Simulation summary

With HSE06 hybrid DFT, we obtain for interstitial O near the interface of HfO2 on Si(001) (3.5 Å into the Si from interface 1, the upper (001) face of Si against HfO2, bonded to 2 Si at charge 0) (remark: one site in one model; shallow levels aren't counted) a stable charge across the gap of Si of 0.00 e.